First-principles data

Task: estimate the r2SCAN result for the (100) face of Bi2Ir in Pa-3.
Answer: vacuum work function 3.87 eV

Q: What does r2SCAN give for BCZr2 in R-3m?
A: The bulk modulus B is 193 GPa.

Task: estimate the DD-r2SCANH with spin-orbit coupling result for AlBeLiS4Zn in I-4.
Answer: bandgap difference (lowest direct − fundamental, DD-r2SCANH) 0.00 eV

Task: estimate the r2SCAN result for ordered AlSb0.2As0.8 in I-4.
Answer: ε_elec from r2SCAN 8.70